Calculated properties

Compound & Theory & Computed gap in the insulating spin channel at the face [eV] \\
\hline
Heusler Co$_2$MnSb & the study of a magnetic slab (r²SCAN) & 0.00 \\